* amorphous InGaZnO4, Ga atom (neighbours O at 1.81, 1.86 and 1.88 Å; nearest metal Zn at 2.68 Å; 1.88 Å from the defect) with the most spin in its sphere at an O vacancy holding one H (charge 0; as H on metal; the missing O was bonded to 1 In, 1 Ga and 1 Zn; nearest metals Ga at 1.9 Å, Zn at 1.9 Å, In at 2.5 Å, Ga at 2.6 Å and In at 2.9 Å): r2SCAN meta-GGA (remark: not checked against measurements; a learned potential made the glass; it may ionize in a larger cell; this method's Ga and In couplings were 30 to 70% too small in two measured radicals; the isotropic part lacks core polarization; this form is never the stable one in HSE06) isotropic ⁶⁹Ga hyperfine coupling 1987 MHz, principal ⁶⁹Ga hyperfine value (smallest in size) 1910 MHz, principal ⁶⁹Ga hyperfine value (middle in size) 1912 MHz, principal ⁶⁹Ga hyperfine value (largest in size) 2139 MHz
* N_O with added H near the a-SiO2/a-InGaZnO4 interface, d_int = 6.3 Å (in a-InGaZnO4, from interface #2): TASK (remark: one site in one model; shallow levels aren't counted; the passivant doesn't stay bonded at the defect; includes a wider rearrangement of the stack; a more oxidized form may be more stable) stable charge with the Fermi level at the VBM of amorphous InGaZnO4 6 e, stable charge with the Fermi level at the CBM of amorphous InGaZnO4 0.00 e
* vapor-phase conversion of MoO2Cl2 and Ga(CH3)3 into MoO2(CH3)Cl and Ga(CH3)2Cl by exchange of ligands: ωB97M-V//ωB97X-D3(BJ) (remark: not checked against measurements) reaction enthalpy at 298 K -34.2 kJ/mol, Gibbs energy of reaction at 100 °C and 1 bar -37.7 kJ/mol, Gibbs energy of reaction at 200 °C and 1 bar -39.0 kJ/mol, Gibbs energy of reaction at 300 °C and 1 bar -40.4 kJ/mol, Gibbs energy of reaction at 400 °C and 1 bar -41.9 kJ/mol
* amorphous In-Zn oxide (In:Zn = 1:5), Zn atom (bonded to 4 O at 1.90 to 2.11 Å), defect-free, quenched sample 3: r2SCAN meta-GGA (remark: such values missed their lab check; a learned potential made the glass) quadrupole coupling C_Q of ⁶⁷Zn -25.7 MHz, field-gradient asymmetry η 0.71
* ring opening of adsorbed cyclo[CCCHCHCH] to CCHCHCHC* on Rh(100): r²SCAN+rVV10//rev-vdW-DF2 (remark: not checked against measurements) reaction energy (each species adsorbed separately) -0.91 eV
* Sb on S's site in free-standing monolayer GaS: HSE06 hybrid DFT (remark: such sites, shapes and spins missed their lab check) net spin moment (charge -1) 0.0 μB, distance from the Sb atom to its nearest neighbour, Ga (charge -1) 2.59 Å, Bader charge of the Sb atom (charge -1) -0.28 e
* the aqueous cleavage of the Si-O bond of Si(OH)2F-OSiH3 (a cluster model of SiO2) by H3PO4, no further explicit waters, etchant at 1 mol/L, associative path: ωB97M-V/SMD//B3LYP-D4 (remark: this method missed its lab check) gas-phase electronic part of the Gibbs energy barrier at 25 °C -21.2 kJ/mol, continuum solvation part of the Gibbs energy barrier at 25 °C 27.4 kJ/mol, zero-point part of the Gibbs energy barrier at 25 °C 1.2 kJ/mol, thermal enthalpy part of the Gibbs energy barrier at 25 °C -2.5 kJ/mol, entropic (-TΔS) part of the Gibbs energy barrier at 25 °C 55.0 kJ/mol
* bilayer of GaSe-type Ga2SSe (S-Ga-Ga-Se from the bottom) on SnS2 sliding from AbC AbbA to AbC BccB stacking, registry given bottom first, anions in caps, strained to a shared lattice constant a: optB86b-vdW (remark: not checked against measurements) lattice constant 3.677 Å, change in the electrostatic potential step (vacuum above minus below) 5.3 mV, switchable 2D polarization (half the magnitude of the change in the vertical dipole per area) 0.023 pC/m
* ferroelectric orthorhombic hafnium oxide, O_i–H_i pair, charge -3, C1 symmetry, atom: the defect's H, with 3 Hf and 3 O as neighbours: r2SCAN meta-GGA single-atom (Einstein) wavenumber (stiffest axis, with all other atoms held) 1685 cm-1, single-atom (Einstein) wavenumber (middle axis, with all other atoms held) 1278 cm-1, single-atom (Einstein) wavenumber (softest axis, with all other atoms held) 957 cm-1
* platinum dialuminide (PtAl2) [Fm-3m, cubic], fluorite phase, relaxed tensile test along [100], constant confining pressure of 8 GPa, σ and ε referenced to the hydrostatically compressed crystal: r2SCAN meta-GGA (remark: past the first instability in r2SCAN) true tensile stress (at 40% tensile strain) 39.6 GPa, true tensile stress (at 42.5% tensile strain) 41.5 GPa, true tensile stress (at 45% tensile strain) 43.1 GPa, true tensile stress (at 47.5% tensile strain) 44.4 GPa, true tensile stress (at 50% tensile strain) 45.6 GPa, true tensile stress (at 52.5% tensile strain) 46.4 GPa
* the reaction Al(C2H5)2(Cp)* → Al(C2H5)2* + (Cp)* on Al/Ru-terminated RuAl(110): harmonic transition-state theory on r²SCAN+rVV10//rev-vdW-DF2 (remark: the same calculation in rev-vdW-DF2 missed its lab check on barriers; an adsorbate's ring lies on the surface, and has nearly left its metal; the slab's lower magnetic state isn't used) log10 of the forward rate constant in s⁻¹ (200 °C) 10.7, log10 of the forward rate constant in s⁻¹ (300 °C) 11.3, log10 of the forward rate constant in s⁻¹ (400 °C) 11.7
* Ir(CH2CHCHCH2)Cp adsorbed on Ir(111) precovered with 1.9 (Cp) per nm², surface cell area 1.61 nm²: optB88-vdW//rev-vdW-DF2 (remark: the same calculation in rev-vdW-DF2 missed its lab check on clean surfaces; the layer has a lower arrangement that the search missed) formation energy (against Ir(CH2CHCHCH2)Cp(g)) -1.11 eV
* adsorbed CH2 on a ruthenium (0001) surface already covered with 1.3 ethylbenzene molecules per square nanometer, 1.59 nm² cell, PhEt: ethylbenzene: optB88-vdW//rev-vdW-DF2 (remark: the same calculation in rev-vdW-DF2 missed its lab check on clean surfaces) formation energy (against CH4(g) and H2(g)) 0.55 eV
* (0001)-oriented α-Al2O3 with a hydroxylated surface (15.3 bridging OH sites/nm²), band of the antisymmetric Al-O stretch of OH bonded to three Al (mixed with the skeletal bend at Al bonded to six O; one mode per cell) at the reacting site after the step O-SiMe3* + AlMe3 → O-AlMe2* + SiMe4 (earlier: SiMe3(NMe2) binds at O-H and loses NMe2 as HNMe2), cell area 1.4 nm²: DFT (PBEsol) (remark: the product may have lower forms) mean length of the stretching bonds 1.891 Å
* the reaction SiH3CH3* → SiH2CH3* + H* on Si-terminated Mo3Si(110) precovered with 17.7 Mo per nm², 1.35 nm² cell: RPBE//rev-vdW-DF2 (remark: an adsorbed state may be short-lived; no saddle, as the path falls straight to the products; a reactant or product has no intact minimum; further bonds break past the saddle) energy of the proposed path's top above the separately adsorbed products 1.85 eV
* layered hexagonal GaN alloyed with Zn and Sn (4.17% and 4.17% of the cation sublattice, respectively), flat layers imposed, zero external stress, random alloy modelled by one Ga44Zn2Sn2N48 SQS: DFT-LDA (remark: not checked against measurements) lattice constant a 3.293 Å, lattice constant c 4.701 Å
* monoclinic ZrO2(-111) hydroxylated to 4.5 bridged OH groups/nm², Cl atom (bonded to Si, and to Zr of the surface; accepting an H bond from O) of intact adsorbed Si2Cl6, at a coverage of 0.75/nm²: HSE06 ΔSCF on r²SCAN+rVV10 geometries (remark: not checked against measurements; partly dissociated, with a bond stretched by over 18%; a bond of the surface opens) core-level Cl 2p3/2 binding-energy shift (relative to Cl bonded to Si in gaseous Si2Cl6) -2.92 eV
* gaseous Al(NEt2)3, name: tris(diethylamido)aluminium: G0W0@ωB97X-D3(BJ)//ωB97X-D3(BJ) (remark: not checked against measurements) binding energy of occupied level 2 (counted from the highest, with levels of like energy grouped) 8.3 eV, binding energy of occupied level 3 (counted from the highest, with levels of like energy grouped) 11.0 eV, binding energy of occupied level 4 (counted from the highest, with levels of like energy grouped) 11.8 eV, binding energy of occupied level 5 (counted from the highest, with levels of like energy grouped) 12.2 eV, binding energy of occupied level 6 (counted from the highest, with levels of like energy grouped) 12.5 eV, binding energy of occupied level 7 (counted from the highest, with levels of like energy grouped) 12.9 eV
* Al2SbAs [P-4m2], interstitial Ti, an ordered alloy: HSE06 hybrid DFT (remark: a lower state may be missing; spin-orbit coupling matters here, and is left out; less sure for a partly filled d or f shell; this method missed its lab check) transition level above valence band (+2/+1) 0.51 eV, transition level below conduction band (+2/+1) 0.83 eV
* surface step Al(acac)(CH3)2* → Al(CH3)2* + acac* on the copper (111) surface, acac: acetylacetonate: r²SCAN+rVV10//rev-vdW-DF2 (remark: this method puts whole depositions too far uphill) reaction energy (each species adsorbed separately) 1.28 eV
* amorphous InGaZnO_x (In/Ga/Zn molar ratio 3/1/1), Ga atom (neighbours O at 1.86, 1.88, 1.95, 1.97 and 2.12 Å; nearest metal In at 2.97 Å; 2.2 Å from the defect) at an O vacancy (charge +2; the missing O was bonded to 1 In and 2 Ga; nearest metals Ga at 2.1 Å, Ga at 2.2 Å, In at 2.8 Å, In at 3.4 Å and In at 3.5 Å): LAK on r²SCAN geometries (remark: such values missed their lab check; a learned potential made the glass) quadrupole coupling C_Q of ⁷¹Ga 20.5 MHz, field-gradient asymmetry η 0.51
* MoH2Cp2 adsorbed on Mo(110) precovered with 11.4 NH per nm², surface cell area 1.75 nm²: optB88-vdW//rev-vdW-DF2 (remark: the same calculation in rev-vdW-DF2 missed its lab check on clean surfaces; it may split as it lands; an adsorbate's ring lies on the surface, and has nearly left its metal; an adsorbed state may be short-lived; it binds differently on the clean surface) change in adsorption energy from the clean surface (positive if weaker) 3.45 eV
* Co/Si-terminated CoSi2(110): SiHOC(CH3)(CHC(CH3)(O))* -> acac* + SiH*, acac: acetylacetonate: harmonic transition-state theory on rev-vdW-DF2 (remark: this method missed its lab check on barriers; the surface itself rearranges; only an estimate, as no saddle converged) log10 of the forward rate constant in s⁻¹ (200 °C) 8.5, log10 of the forward rate constant in s⁻¹ (300 °C) 9.3, log10 of the forward rate constant in s⁻¹ (400 °C) 9.8, log10 of the backward rate constant in s⁻¹ (300 °C, per site at unit coverages) 6.8
* Si₂Ge≡Ge• centre near the SiO2/relaxed Si0.5Ge0.5(001) interface, 0.5 Å into the Si0.5Ge0.5 from interface 2, total charge 0, reaction: Ge• + NH3 → Ge-NH2 + H: LC-ωPBE + transition-state theory with a kT/h prefactor (remark: one path at one site in one model; the bonds that change differ from those named; the released atom ends up bonded, not free; not checked against measurements) log10 of the zero-point-corrected reverse rate per second (at 125 °C) 5.0, log10 of the zero-point-corrected reverse rate per second (at 400 °C) 8.5